ZnWO4 [P2/c, #13] / r2SCAN / r2SCAN electronic dielectric constant: 4.90
alpha-RbN3 / r2SCAN / D_calc: 2.84 g/cm³ / energy above the convex hull of competing phases: -30 meV atom⁻¹ / E_coh: 3.96 eV atom⁻¹ [measured: density 2.79 g/cm³]
Sr3As14 [P21/c] / r2SCAN / volume: 27 Å^3/atom
BaMg2O3 [C2/m, #12] / r2SCAN / net magnetic moment μ: 0.0 Bohr magnetons per atom
Ba8HfTi7O24 [I4mm, #107] / r2SCAN / net magnetic moment μ: 0.0 Bohr magnetons per atom
orthorhombic Ga2Se3 / r²SCAN+rVV10 / D_calc: 5.06 g/cm³ / E_coh: 3.52 eV atom⁻¹ [measured: Ga2Se3 (phase not stated): cohesive energy 3.37 eV per atom (heats of formation)]
Ca4Al6O12S (110) surface [I-43m, #217] / r2SCAN / surface energy γ: 1.4 J/m2
Mn3Fe5 [Cmmm, #65] / PBEsol+DMFT at 600 K with a fixed double counting, paramagnetic / PM-state E_gap (DMFT): 0.0 eV / largest DMFT instantaneous on-site magnetic moment (z component): 3.20 μ_B / largest dynamically screened local magnetic moment along a single axis in the paramagnetic phase (DMFT): 2.79 μ_B
SrMn4O8 [C2/m, #12] / the RPA on the spins' coupling (on r²SCAN+U's orbitals) / RPA energy gain of ferromagnetic over antiparallel alignment: 0.0 meV per magnetic atom
BaPd2Sb2 (113) surface [P4/nmm, #129] / r2SCAN / surface energy γ: 0.7 J/m2
BaCu4S4 [I4/m], (100) surface / r2SCAN / work function φ: 3.8 eV
Cs2ZnTe2 [Ibam, #72] / HSE06 / calculated bandgap: 3.0 eV
PtCrO4 [Cmmm, #65] / r²SCAN+U / D_calc: 8.39 g/cm³ / energy above the convex hull of competing phases: 5 meV atom⁻¹ / density of states at the Fermi level: 0.36 per eV per atom
TaMoB2 [Amm2], (013) surface / r2SCAN / surface energy γ: 3.1 J/m2
YZr4N4 [C2/m] / r2SCAN / D_calc: 6.72 g/cm³ / energy above the convex hull of competing phases: 38 meV atom⁻¹ / E_coh: 6.85 eV atom⁻¹ / density of states at the Fermi level: 0.44 per eV per atom
ZrTi2Ge [P4_2/n, #86] / r2SCAN / D_calc: 5.82 g/cm³ / energy above the convex hull of competing phases: 117 meV atom⁻¹ / E_coh: 5.24 eV atom⁻¹ / density of states at the Fermi level: 0.57 per eV per atom